Calculated properties

compound	symmetry	case	theory	remark	result
TiSiC2	P3m1	-2% biaxial strain in the (0001) plane	PET-OMat-S (machine-learned potential)	-	mean atomic volume 11.6 Å³/atom
AlGaInP3	Cc, no. 9	-	LDA	-	reciprocal of the direction-averaged inverse hole effective mass 0.219 mₑ
manganochromite (manganese(II) chromite)	-	-	HSE06	-	max. atomic spin moment m_s 3.970 μ_B
sodium lanthanum titanate	P4/mmm, no. 123	-	LAK	doubtful: it includes the strain energy of another functional's geometry	E_form -3.41 eV per atom